## Al1 Co1 Cu2(11-20) surface [No. 160], 6.5 Å film
r2SCAN results
net moment: 0.42 μB/atom